Calculated properties

Within HSE06, N on O's site next to a vacancy of In in InGaZnO4 (P2/m) (Ga and Zn ordered in rows, charge +1, spin 1/2, on the In site with 6 O at a mean 2.19 Å and the O site with 1 Ga and 3 In at a mean 2.15 Å, about C1 symmetry, nucleus: O with 1 N at 1.37 Å and 2 In at 2.21 to 2.26 Å, 1.37 Å from the atom with the most spin) is found to have a ¹⁷O isotropic hyperfine coupling constant of -19.8 MHz, a ¹⁷O dipolar hyperfine coupling T (A∥ = a_iso + 2T) of -25.3 MHz, an e²qQ/h for ¹⁷O of -10.8 MHz, an electric field gradient asymmetry parameter of 0.28, a site spin magnetisation (Voronoi-cell integration) of 0.134 electrons and a PAW-sphere s spin population of the atom of 0.003 electrons.